Computed values

Formula, Space group, System, Theory, Remark, Result
a-In-Zn-O (cation ratio In:Zn = 2:1), -, "O atom (bonded to 1 In and 3 Zn; to 2 In and 2 Zn without the defect; 3.66 Å from the defect) at an O vacancy holding one H (charge -1; as H on metal; the missing O was bonded to 3 In; nearest metals In at 1.7 Å, In at 2.3 Å, In at 2.5 Å, In at 3.0 Å and In at 3.0 Å)", HSE06 on r²SCAN geometries, "such values missed their lab check; a learned potential made the glass; the structure isn't a minimum in HSE06; it may ionize in a larger cell; metals trap two of the electrons, and in HSE06 such forms are almost never as stable as charge +1", nuclear quadrupole coupling constant C_Q of ¹⁷O 4.21 MHz
clean RuO2(110) surface, -, "ordered monolayer of the sulfonic acid C12H26O3S (R-SO3H → RSO3* + H*, R = dodecyl, H* on a surface anion), 2-molecule cell, 3.4 molecules/nm²", optB88-vdW on rev-vdW-DF2 geometries, "not checked against measurements; r2SCAN+rVV10's magnetism here may be an artefact; without spin, though the layer may be magnetic", "average reaction energy per adsorbate (uncoated surface and gas as reference, negative = favourable) -4.00 eV"
"Cl-terminated Si(100)-(2×1), one Cl per dimer atom", -, "etch step (*Si)2SnCl2 + Cl(g) → (*Si)SnCl3 + *Si• (Cl• breaking the Sn-Si back bond, from the Sn side; once the site has reacted with 1 Cl2; Sn in place of the reacting Si atom), 1.18 nm^2 surface supercell", HSE06-D3(BJ)//r²SCAN+rVV10, this method missed its lab check on barriers; a structure isn't fully relaxed; includes the strain of a crowded layer; its electronic state is in doubt; semilocal DFT tends to lower or remove radicals' barriers, "activation energy Ea, referenced to the adsorbed state 0.14 eV; reverse reaction barrier 1.47 eV; overall barrier (largest rise from any state to a later one) 0.14 eV"
"breaking of the Ge-O bond in a cluster model of GeO2, Ge(OH)3-OGe(OH)3, on reaction with HF in the aqueous phase", -, "6 extra explicit H2O, [etchant] = 1 M, associative pathway", PBE0-D3(BJ)/SMD//B3LYP-D4, this method missed its lab check, "Gibbs energy change ΔG for forming the prereaction complex from the separated reactants at 25 °C 5.8 kJ mol⁻¹; Gibbs free energy of the first transition state (Ge-F bond formation) relative to the separated reactants at 25 °C 18.9 kJ mol⁻¹; Gibbs energy change from the separated reactants to the first intermediate (adduct) at 25 °C 7.9 kJ mol⁻¹; Gibbs free energy of the second transition state (H transfer) relative to the separated reactants at 25 °C 10.6 kJ mol⁻¹; G(INT2, adduct) − G(separated reactants) at 25 °C 11.8 kJ mol⁻¹; ΔG‡ for Ge-O bond cleavage via TS3 measured from the separated reactants at 25 °C 17.2 kJ mol⁻¹"
amorphous indium gallium zinc oxide with an atomic ratio of In:Ga:Zn = 3:1:1, -, "O atom (bonded to 1 In, 1 Ga and 2 Zn at 1.87 to 2.30 Å), non-defective cell, melt-quench realization 8", r²SCAN with semicore states, "such values missed their lab check; a learned potential made the glass; the sign means little, as η is near 1", nuclear quadrupole coupling constant C_Q of ¹⁷O -1.91 MHz
"aqueous-phase reaction SiH3-SiH3 + NH2O⁻ (Si–Si cleavage, Si cluster model)", -, "3 extra explicit H2O, [etchant] = 1 M, associative pathway", DLPNO-CCSD(T)/CBS//B3LYP-D4 plus ωB97M-V/SMD solvation, "this method missed its lab check; no saddle was found, so a constrained structure stands in for it", Gibbs free energy of the first transition state (Si-O bond formation) relative to the separated reactants at 25 °C 26.6 kJ mol⁻¹
wurtzite AlN, P63mc, "B on Al's site next to B on Al's site, charge -1, spin 1/2, about C1 symmetry, nucleus: B with 4 N at 1.52 to 1.72 Å, part of the defect, 3.79 Å from the atom with the most spin", r²SCAN on HSE06 geometries, this charge is never the stable one; in a test radical the isotropic part was over 25% off the all-electron value, ¹¹B Fermi contact term A_iso -0.21 MHz; dipolar hyperfine coupling T of ¹¹B (A∥ = a_iso + 2T) 0.26 MHz
4H-SiC, P63mc, "Mg on Si's site next to Mg on Si's site, 4H polytype, charge -1, spin 3/2, on the hexagonal site of Si and the quasi-cubic site of Si, about C1 symmetry, nucleus: Si with 4 C at 1.81 to 1.89 Å, 3.89 Å from the atom with the most spin", DD-PBE0 on HSE06 geometries, -, N↑ − N↓ in the atom's Voronoi cell 0.006 electrons
otherwise clean AlAs(110), -, "reaction In(CH3)2* → InCH3* + CH3* (decomposition of an adsorbed fragment; the group's CH3 moves to a surface Al atom that is three or more bonds from its site, and its In atom bonds to a surface As atom that is two bonds from its site) at two bonded surface atoms (Al-CH3 and As-In(CH3)2), 1.36 nm² cell", rev-vdW-DF2//r²SCAN+rVV10, not checked against measurements, E_rxn 0.02 eV; reaction energy to the product at the most stable site found -0.38 eV
polar orthorhombic (Pca21) Hf0.5Zr0.5O2 with Al on 6.25% of the cation sites and P on 6.25% of the cation sites, -, "stress-free, one quasi-random Hf14Zr14Al2P2O64 cell, single domain, axis 1 the long one and 3 along the polarization as counted from fluorite", r2SCAN, not checked against measurements, elastic constant C44 76 GPa; elastic constant C55 53 GPa; elastic constant C66 74 GPa
conversion of HOCl and GeH2(SiH3)2 to HCl and GeH(OH)(SiH3)2 in an aqueous medium, -, "1 molar in pure water, molecules treated as undissociated, explicit solvent omitted", ωB97M-V/C-PCM//B3LYP-D4, checked against only a few measurements, free-energy change ΔG from reactants to products at 25 °C -257.3 kJ mol⁻¹
Al(iPr-amd)(CH3)* → Al(CH3)* + iPr-amd* on the Al-terminated NiAl(100) surface, -, "iPr-amd: N,N'-diisopropylacetamidinate", RPBE//rev-vdW-DF2, this method puts whole depositions too far uphill, ΔEr (each adsorbed species calculated separately) -1.18 eV